| Compound | Space group | Functional | Remark | Computed band-gap energy [eV] |
|---|---|---|---|---|
| CsScS2 | R-3m | HSE06 | - | 2.58 |
| CsPrS2 | R-3m | HSE06 | 4f levels left out | 3.04 |